Calculated properties

ordered Si<sub>0.5</sub>Sn<sub>0.5</sub>(010) [Pnnm], 12.7 Å film with H-terminated surfaces | mBEEF | valence band maximum below the vacuum level: 4.94 eV
Pt2NiCu3 [C2/m], (110) surface, 10.1 Å film | HSE06 | density of states within about 0.2 eV of the Fermi energy: 0.325 states/eV per atom
CSi<sub>8</sub>Sn [R3m] | LDA (remark: doubtful: it includes the strain energy of another functional's geometry) | formation energy from the elements: 0.30 eV per atom
Co4NiAl5 [P4/mmm], (110) surface, 4.0 Å film | r²SCAN | specific surface energy: 2.40 J m⁻²
Hf2Ni2SiGe3 [Pm] | PBEsol | volume: 15.2 A^3/atom
P<sub>3</sub>Sc<sub>4</sub>Te [P6<sub>3</sub>/mmc] | r²SCAN | lattice parameter a: 3.845 angstrom | lattice constant c: 25.32 angstrom
FeMnYGe2, (100) surface slab, approximately 8 Å thick | HSE06 (remark: doubtful) | workfunction: 4.11 eV
Hg<sub>2</sub>OS [I-42d] | r²SCAN | elastic constant C<sub>44</sub>: 14.47 GPa | Voigt-Reuss-Hill Poisson ratio ν<sub>VRH</sub>: 0.448 | longitudinal sound velocity v<sub>l</sub> (polycrystalline): 3.155 km s⁻¹ | transverse elastic wave velocity in the polycrystal: 0.972 km s⁻¹ | Debye temperature derived from elastic moduli: 118.4 K